{"formula": "Ge", "sg": "Fd-3m", "case": "ordered alloy with Al on 1 of 16 Ge sites, neutral Ge15Al cell of symmetry F-43m, in tension along [111], other stresses relaxed", "xc": "r2SCAN", "shortest Ge-Ge distance (among the unstrained crystal's neighbours, at the highest stress) [Å]": 2.49, "longest Ge-Ge distance (among the unstrained crystal's neighbours, at the highest stress) [Å]": 2.94, "shortest Ge-Al distance (among the unstrained crystal's neighbours, at the highest stress) [Å]": 2.54, "longest Ge-Al distance (among the unstrained crystal's neighbours, at the highest stress) [Å]": 2.76}